{"compound": "triclinic V2Mo2S7Se", "space_group": "P1, no. 1", "system": "Bi substitutional on Mo (next to 5 S and 1 Se), substitution level 1/4", "method": "optB86b-vdW", "density of electronic states g(E) within roughly 0.4 eV on either side of the Fermi level [states/eV per atom]": 0.533}
{"compound": "Ni2AuZn", "space_group": "P4/mmm", "system": "Cu substituting for Zn, 1 in 8", "method": "PBEsol", "density of electronic states g(E) within roughly 0.4 eV on either side of the Fermi level [states/eV per atom]": 1.055, "spin polarisation near the Fermi level [%]": -26.88, "cell spin magnetic moment [Bohr magnetons]": 4.225, "largest local spin magnetic moment μ_spin [Bohr magnetons]": 0.277}
{"compound": "Ti3Mo2Zn", "space_group": "P4/mmm", "system": "(101) surface, 12.0 Å film", "method": "rMS-RPBEl", "remark": "doubtful: the average over energy may be far from the value at the Fermi level itself, and can even change the other way", "density of electronic states g(E) within roughly 0.2 eV on either side of the Fermi level [states/eV per atom]": 1.059}
{"compound": "monoclinic AgS2", "space_group": "Cc, no. 9", "system": "Te substitutional on S (site 4 of 4), substitution level 1/24", "method": "HSE06", "remark": "doubtful: it includes the strain energy of another functional's geometry", "substitutional energy [eV]": 0.33}
{"compound": "orthorhombic CuPt3Mn", "space_group": "Cmcm, no. 63", "method": "HSE06", "remark": "not the ground state", "density of electronic states g(E) within roughly 0.2 eV on either side of the Fermi level [states/eV per atom]": 0.361, "spin polarisation near the Fermi level [%]": -10.93, "largest local spin magnetic moment μ_spin [Bohr magnetons]": 4.322}
{"compound": "tetragonal VZnAgO4(100) surface", "space_group": "I-4, no. 82", "system": "5.1 Å thick", "method": "HISS", "calculated band gap Eg [eV]": 4.67}
{"compound": "monoclinic AlIn3P2Sb2", "space_group": "Pm, no. 6", "system": "Sn substitutional on P (next to 1 Al and 3 In), substitution level 1/8", "method": "HSE06", "calculated widest gap in the density of states around EF [eV]": 0.425, "calculated gap between the highest occupied and lowest unoccupied levels [eV]": 0.000}
{"compound": "rhombohedral BiCuRb5Sb", "space_group": "R3m, no. 160", "method": "rSCAN", "calculated band gap Eg [eV]": 0.78}
{"compound": "PbCd2Se3", "space_group": "C2/c", "method": "r2SCAN", "calculated smallest direct gap [eV]": 1.107}
{"compound": "InGa2Al2P5", "space_group": "I-4m2", "system": "(100) surface, 5.9 Å film", "method": "r2SCAN+D3(BJ)", "remark": "doubtful: it includes the strain energy of another functional's geometry", "surface energy γ [J/m2]": 1.12}
{"compound": "CrGe", "system": "(10-10) slab, thickness ≈ 12 Å, Pb substituted for the outermost Ge", "method": "r2SCAN", "remark": "doubtful", "work function [eV]": 3.98}
{"compound": "Rb2WClBr5", "space_group": "I4mm", "method": "mBEEF", "density of electronic states g(E) within roughly 0.4 eV on either side of the Fermi level [states/eV per atom]": 0.858}
{"compound": "NbWS3Te", "space_group": "Pm", "system": "neutral W vacancy, 36-atom cell", "method": "rev-vdW-DF2", "density of electronic states g(E) within roughly 0.4 eV on either side of the Fermi level [states/eV per atom]": 0.485}
{"compound": "monoclinic GaIn2Sb3", "space_group": "P21, no. 4", "system": "neutral In vacancy (site 2 of 2), supercell size: 24 atoms", "method": "r2SCAN", "average outward displacement of the defect's nearest neighbors [Å]": -0.268, "max. displacement of host atoms [Å]": 0.337}
{"compound": "MgCu2", "space_group": "P63/mmc", "method": "PBEsol", "formation energy [eV atom⁻¹]": -0.13, "experiment": "MgCu2 (C15, Fd-3m): formation enthalpy = -35 kJ/mol"}
{"compound": "trigonal TiHf2SiC4", "space_group": "P3m1, no. 156", "system": "Sc substitutional on Ti, substitution level 1/4", "method": "r2SCAN+D3(BJ)", "remark": "doubtful: the moment doesn't fit the electron count, so bands are partly filled on this k-mesh", "cell spin magnetic moment [Bohr magnetons]": 0.875, "largest local spin magnetic moment μ_spin [Bohr magnetons]": 0.101}
{"compound": "rhombohedral Al4CuCo2Ru", "space_group": "R-3m, no. 166", "system": "neutral Cu vacancy, supercell size: 32 atoms", "method": "HSE06", "density of electronic states g(E) within roughly 0.4 eV on either side of the Fermi level [states/eV per atom]": 0.377}
{"compound": "hexagonal AlGaScN3", "space_group": "P63mc, no. 186", "system": "O substitutional on N (next to 3 Al and 1 Sc), substitution level 1/18", "method": "r2SCAN", "remark": "doubtful: the moment doesn't fit the electron count, so bands are partly filled on this k-mesh", "cell spin magnetic moment [Bohr magnetons]": 0.805, "largest local spin magnetic moment μ_spin [Bohr magnetons]": 0.108}
{"compound": "monoclinic Nb3TaSe3S3", "space_group": "Pm, no. 6", "method": "LDA", "remark": "doubtful: it includes the strain energy of another functional's geometry", "mixing energy relative to Nb4Se3S3 and Ta4Se3S3 in the Pm structure [meV atom⁻¹]": -2.027}
{"compound": "Pt4MgGa5", "space_group": "Cm", "method": "SG4", "remark": "doubtful: it includes the strain energy of another functional's geometry", "mixing energy relative to Pt2Mg3 and Pt2Ga3 in the P-3m1 structure [meV atom⁻¹]": -37.04}
{"compound": "InSb2O4Br", "space_group": "P4/mmm", "system": "neutral Br vacancy, 32-atom cell", "method": "r2SCAN", "average outward displacement of the defect's nearest neighbors [Å]": 0.016, "max. displacement of host atoms [Å]": 0.080}
{"compound": "Cs2GeCl5Br", "space_group": "I4mm", "system": "(100) surface, 7.3 Å film", "method": "MACE-MPA-0 (machine-learned potential)", "surface energy γ [J/m2]": 0.10}
{"compound": "HfVS2Te2", "space_group": "P2/m", "system": "sheet, 1 layer", "method": "LDA", "magnetic moment per atom [μB/atom]": 0.18}
{"compound": "HfTiCoIn", "space_group": "P4mm", "method": "HSE06", "density of electronic states g(E) within roughly 0.2 eV on either side of the Fermi level [states/eV per atom]": 0.541, "spin polarisation near the Fermi level [%]": -5.32, "largest local spin magnetic moment μ_spin [Bohr magnetons]": 1.724}